Simulation summary

[DFT-r2SCAN] Zn7S3Se4 (space group Imm2), -1% biaxial strain in the (001) plane: directionally averaged hole effective mass (harmonic mean) = 0.365 m₀, strain energy = 1.246 meV per atom, average of the two in-plane principal stresses (tension taken as positive) = -0.888 GPa
[HSE06+D3(BJ)] C4H4Cl2HgN2 (space group C2/c) (remark: doubtful): directionally averaged hole effective mass (harmonic mean) = 1.464 m₀
[DFT-PBEsol] NaAuO2 (space group Cmcm): directionally averaged hole effective mass (harmonic mean) = 2.013 m₀
[DFT (LDA)] SiGeS4 (space group I-4): directionally averaged hole effective mass (harmonic mean) = 1.182 m₀
[optB88-vdW] Pb4GeSe5 (space group I4): directionally averaged hole effective mass (harmonic mean) = 0.315 m₀
[DFT-PBEsol] RbBrF2 (space group R-3m), constrained to the CsBrF2 lattice (remark: doubtful): directionally averaged hole effective mass (harmonic mean) = 3.845 m₀
[rVV10] C11H17NO3 (space group P1), -1.5% uniaxial strain along [001] (remark: doubtful): directionally averaged hole effective mass (harmonic mean) = 4.386 m₀
[DFT-PBEsol] R-Nb2O5 (space group C2/m), -1% biaxial strain in the (010) plane: directionally averaged hole effective mass (harmonic mean) = 1.915 m₀, strain energy = 2.877 meV per atom, average of the two in-plane principal stresses (tension taken as positive) = -3.077 GPa
[GAM] CsTl2TaSe4 (space group I-42m): directionally averaged hole effective mass (harmonic mean) = 1.293 m₀, C11 = 38.46 GPa, C12 = 6.22 GPa, C13 = 5.94 GPa, C33 = 23.76 GPa
[DFT-PBEsol] In2SnS5 (space group P1): directionally averaged hole effective mass (harmonic mean) = 0.606 m₀
[GLLB-SC] wurtzite AlP (space group P6_3mc), biaxial ε_∥ = -2.25%, (0001) plane: directionally averaged hole effective mass (harmonic mean) = 0.487 m₀
[SCAN+rVV10] Si3TeO8 (space group C2) (remark: doubtful): directionally averaged hole effective mass (harmonic mean) = 2.607 m₀
[DFT (LDA)] Mg5Se4Te (space group I4/m): directionally averaged hole effective mass (harmonic mean) = 0.332 m₀
[r2SCAN+D3(BJ)] C3H5N9 (space group P-1) (remark: doubtful): directionally averaged hole effective mass (harmonic mean) = 5.383 m₀
[r2SCAN+D3(BJ)] As2S3 (space group P-1), biaxial ε_∥ = +2%, (001) plane: directionally averaged hole effective mass (harmonic mean) = 1.315 m₀, strain energy = 3.092 meV per atom, average of the two in-plane principal stresses (tension taken as positive) = 1.060 GPa
[DFT-r2SCAN] Mg2CdZnS4 (space group P3m1), biaxial ε_∥ = +1.2%, (0001) plane: directionally averaged hole effective mass (harmonic mean) = 0.705 m₀, strain energy = 2.127 meV per atom, average of the two in-plane principal stresses (tension taken as positive) = 1.319 GPa
[GLLB-SC] ScAl3B2N6 (space group P3m1), at a pressure of 10 GPa: directionally averaged hole effective mass (harmonic mean) = 1.261 m₀
[DFT-r2SCAN] CuInGa4Se8 (space group P-42m): directionally averaged hole effective mass (harmonic mean) = 1.135 m₀
[DFT-r2SCAN] CaSbAsO6 (space group P-31m), constrained to the SrSbAsO6 lattice (remark: doubtful: two programs disagree under PBEsol): directionally averaged hole effective mass (harmonic mean) = 6.412 m₀
[SCAN+rVV10] H4PbAsCl3 (space group R3): directionally averaged hole effective mass (harmonic mean) = 0.218 m₀
[DFT-r2SCAN] MgCd4Zn2Te7 (space group Imm2): directionally averaged hole effective mass (harmonic mean) = 0.267 m₀
[DFT (LDA)] CSe2 (space group Cmce): directionally averaged hole effective mass (harmonic mean) = 0.456 m₀
[DFT (LDA)] C2H3P (space group Cmc21): directionally averaged hole effective mass (harmonic mean) = 2.145 m₀
[DFT-HSE06] CsSrBi (space group P4/nmm), at 1 GPa (remark: doubtful): directionally averaged hole effective mass (harmonic mean) = 0.963 m₀